Calculated properties

Task: estimate the r²SCAN with HSE06 band edges result for a V(O) center in Ca₇NbSi₄O₁₇F (Pc) (Wyckoff 2a (0.64, 0.27, 0.18), at the chemical potential limit that most favors the defect) (remark: further charges may be stable).
Answer: charge-state +2 formation energy (E_F at the VB maximum) -5.25 eV, charge-state +1 formation energy (E_F at the VB maximum) -1.91 eV and charge-state 0 formation energy (E_F at the VB maximum) 2.42 eV